Computed values

Gd₆Ni₁₂Si₄H [Im3̄m] by r2SCAN meta-GGA => E_f -0.6 eV per atom